First-principles data

[B3LYP+SOC] BaCaO4Pd (P2/m): ΔH_mix relative to Ba2PdO4 (Cmmm) and Ca2PdO4 (Cmmm) = -3.811 meV/atom